Simulation summary

Task: estimate the DFT (r2SCAN) result for AlNd3O6 (Cmc2_1, no. 36).
Answer: B0 139 GPa

Q: What does DFT (r2SCAN) give for AsCaHMgO5 (P2_12_12_1, no. 19)?
A: The B0 is 94 GPa.

Task: estimate the DFT (r2SCAN) result for In6S7 (P21/m).
Answer: B0 44 GPa

Q: What does DFT (r2SCAN) give for Hf3N8Zr5 (R-3m, no. 166)?
A: The B0 is 268 GPa.

Q: What does DFT (r2SCAN) give for GeHgLi2O4 (I-42m, no. 121)?
A: The B0 is 80 GPa.

Q: What does DFT (r2SCAN) give for Ba2PdIn3 (Cm)?
A: The B0 is 35 GPa.

Task: estimate the r2SCAN+U result for Li4V7O12 (P-1).
Answer: B0 128 GPa

Q: What does DFT (r2SCAN) give for O12Sb4Sn (Pbcn, no. 60)?
A: The B0 is 33 GPa.